We ran LAK ΔSCF on r²SCAN geometries on an In atom (with a share of the trapped electrons; neighbours O at 2.16, 2.16, 2.21 and 2.28 Å; nearest metal In at 3.07 Å; 2.03 Å from the defect) at an O vacancy (charge 0; the missing O was bonded to 3 In and 1 Ga; nearest metals In at 1.8 Å, In at 2.0 Å, In at 2.2 Å, Ga at 2.4 Å and Ga at 3.3 Å) in amorphous InGaZnO₄ (a-InGaZnO₄) (remark: not checked against measurements; a learned potential made the glass) and found that its core-level In 3d binding-energy shift (relative to its element's mean in the defect-free film) is -0.34 eV.